First-principles data

CoPt2Ni (space group Pmm2) by DFT-PBE => density of electronic states g(E) within roughly 0.2 eV on either side of the Fermi level 1.158 states/eV per atom, Fermi-surface average of v_F 2.845 10⁵ m/s, spin polarization near the Fermi level -62.42 %, maximum site-projected spin moment 1.932 μB, direction-averaged ω_p 5.694 eV, product of resistivity and electron mean free path, averaged over directions 7.209 10⁻¹⁶ Ω m²
NiAs-type titanium monoantimonide, on the lattice of PtSb by LAK (remark: doubtful) => density of electronic states g(E) within roughly 0.2 eV on either side of the Fermi level 0.575 states/eV per atom
CoRhNiAl3 (space group P3m1) by DFT-PBEsol => density of electronic states g(E) within roughly 0.2 eV on either side of the Fermi level 0.631 states/eV per atom, spin polarization near the Fermi level -3.71 %, maximum site-projected spin moment 0.341 μB, direction-averaged ω_p 5.149 eV, unscreened plasma energy in the basal plane 5.138 eV, unscreened plasma frequency along c 5.170 eV
L10 AuCu (space group P4/mmm) by DFT-PBE => density of electronic states g(E) within roughly 0.2 eV on either side of the Fermi level 0.296 states/eV per atom, shear modulus (VRH average) 35.68 GPa, modulus of elasticity (Hill average) 98.71 GPa, single-crystal elastic constant C11 190.9 GPa, single-crystal elastic constant C12 113.8 GPa, single-crystal elastic constant C13 127.3 GPa; vs expt.: AuCu (fcc, Fm-3m): Young's modulus 102.97 GPa (polycrystal)
Mo2Rh (space group Fm-3m) by revPBE => density of electronic states g(E) within roughly 0.2 eV on either side of the Fermi level 1.183 states/eV per atom, Fermi-surface average of v_F 3.556 10⁵ m/s
Li2AsCl (space group P-6m2) by DFT-r2SCAN => density of electronic states g(E) within roughly 0.2 eV on either side of the Fermi level 0.094 states/eV per atom
1T-iridium ditelluride, -1.5% biaxial strain in the (11-20) plane by DFT-r2SCAN => density of electronic states g(E) within roughly 0.2 eV on either side of the Fermi level 0.525 states/eV per atom, Fermi-surface average of v_F 6.205 10⁵ m/s
NbMoN2Br2 (space group P-6m2) by PBE+D3(BJ) => density of electronic states g(E) within roughly 0.2 eV on either side of the Fermi level 0.880 states/eV per atom
HfCrAlC (space group P63mc), on the lattice of TiCrAlC by DFT (LDA) => density of electronic states g(E) within roughly 0.2 eV on either side of the Fermi level 0.618 states/eV per atom, maximum site-projected spin moment 0.001 μB
TaTiRu2 (space group P4/mmm), +3% biaxial strain in the (100) plane by DFT-PBE => density of electronic states g(E) within roughly 0.2 eV on either side of the Fermi level 0.839 states/eV per atom
NbW2Si6 (space group C222), +3% uniaxial strain along [100] by DFT-PBEsol => density of electronic states g(E) within roughly 0.2 eV on either side of the Fermi level 0.248 states/eV per atom, ΔE vs. the undeformed cell 13.47 meV per atom, uniaxial tensile stress (negative in compression) 10.23 GPa
Cd5Sn (space group R32), +1% biaxial strain in the (0001) plane by DFT-PBEsol => density of electronic states g(E) within roughly 0.2 eV on either side of the Fermi level 0.403 states/eV per atom, average in-plane stress (tensile positive) 1.083 GPa